Calculated properties

At the revPBE level, Co₂PtNi [Cmmm] shows an average DOS within approximately ±0.4 eV of the Fermi level of 1.139 states/eV per atom, a spin polarization ratio near the Fermi energy of -65.50 % and a largest single-site spin moment (m_max) of 1.755 Bohr magnetons.
According to DFT-PBE, a neutral Y vacancy in MgY2Ge2 [P4/mbm] (30-atom cell) has an average DOS within approximately ±0.4 eV of the Fermi level of 0.407 states/eV per atom.
According to revPBE, CoNiAl₂ [P4/mmm] has an average DOS within approximately ±0.4 eV of the Fermi level of 0.555 states/eV per atom.
According to rVV10, As substituting for Si (site 7 of 7) in ordered Sn₀.₃Si₀.₇ [R3m] (14.3% As) has an average DOS within approximately ±0.4 eV of the Fermi level of 0.149 states/eV per atom.
At the DFT-PBEsol level, Sr substituting for Sc in ScCu₂N₂Cl [P6̄m2] (1 in 4) shows an average DOS within approximately ±0.4 eV of the Fermi level of 0.777 states/eV per atom.
At the r2SCAN+SOC level, a neutral vacancy on the Mo sublattice (site 1 of 2) in TaW₂Mo₂N₅ [P3m1] (40-atom cell) shows an average DOS within approximately ±0.4 eV of the Fermi level of 0.418 states/eV per atom.
According to DFT-PBEsol, neutral H in an interstitial position in ordered Si₂.₅Ge₀.₅C₂ [Cm] (30-atom cell) has an average DOS within approximately ±0.4 eV of the Fermi level of 0.062 states/eV per atom.
According to revPBE, Co₂HfSi₂ [I4/mmm] has an average DOS within approximately ±0.4 eV of the Fermi level of 0.594 states/eV per atom.
At the DFT (LDA) level, NbSnS₃Se [Cm] shows an average DOS within approximately ±0.4 eV of the Fermi level of 0.278 states/eV per atom.
At the LAK level, Li substituting for Cu (next to 2 Au and 6 Bi) in AuCu₂Bi₃ [P3̄m1] (25% Li) shows an average DOS within approximately ±0.4 eV of the Fermi level of 0.452 states/eV per atom.
At the PBE+D3 level, MgHg₂N₂ [P3̄m1] shows an average DOS within approximately ±0.4 eV of the Fermi level of 0.482 states/eV per atom.
At the revPBE level, ordered Ta₀.₅Nb₀.₅C [C2/m] shows an average DOS within approximately ±0.4 eV of the Fermi level of 0.328 states/eV per atom.
At the DFT-PBEsol level, HfTaSi [Amm2] (remark: doubtful: the average over energy may be far from the value at the Fermi level itself, and can even change the other way) shows an average DOS within approximately ±0.4 eV of the Fermi level of 0.677 states/eV per atom.
At the revTPSS level, TaOs₂Al [Fm3̄m] shows an average DOS within approximately ±0.4 eV of the Fermi level of 0.069 states/eV per atom.
At the DFT-r2SCAN level, Ti3SeS2 [Cm] shows an average DOS within approximately ±0.4 eV of the Fermi level of 0.261 states/eV per atom.
According to DFT-PBEsol, Ti₂Ag [I4/mmm] (under +2% of biaxial strain in the (001) plane) has an average DOS within approximately ±0.4 eV of the Fermi level of 0.708 states/eV per atom.
At the DFT-PBE level, a neutral Si vacancy in LaPt2Si [R-3m] (32-atom cell) shows an average DOS within approximately ±0.4 eV of the Fermi level of 0.503 states/eV per atom.
According to DFT-PBEsol, TiVO₄ [I4̄m2] has an average DOS within approximately ±0.4 eV of the Fermi level of 0.444 states/eV per atom, a spin polarization ratio near the Fermi energy of 84.97 % and a largest single-site spin moment (m_max) of 0.735 Bohr magnetons.
According to TPSS, Ga substituting for Ge in GeSi₃C₃Sn [P3m1] (1 in 4) (remark: doubtful) has an average DOS within approximately ±0.4 eV of the Fermi level of 0.135 states/eV per atom.
At the DFT-PBEsol level, Co₃PdSi₄ [R3] shows an average DOS within approximately ±0.4 eV of the Fermi level of 0.362 states/eV per atom.
According to rev-vdW-DF2, TiH [Fm3̄m] has an average DOS within approximately ±0.4 eV of the Fermi level of 0.855 states/eV per atom.
According to PBE+D3(BJ), YCI [C2/m] has an average DOS within approximately ±0.4 eV of the Fermi level of 0.253 states/eV per atom.
At the DFT-PBEsol level, neutral Al on the Ca site in cubic Laves phase CaAl₂ (24-atom cell) shows an average DOS within approximately ±0.4 eV of the Fermi level of 0.509 states/eV per atom.
At the PW91 level, IrCoNiAl₃ [P4mm] shows an average DOS within approximately ±0.4 eV of the Fermi level of 0.389 states/eV per atom, a spin polarization ratio near the Fermi energy of 11.16 % and a largest single-site spin moment (m_max) of 0.478 Bohr magnetons.